Computed values

Within SOGGA, ordered Mg$_{0.5}$Hg$_{0.5}$Te (space group P$\bar{4}$m2) is found to have a ΔE$_{mix}$ vs. F$\bar{4}$3m HgTe and F$\bar{4}$3m MgTe of 13.97 meV per atom.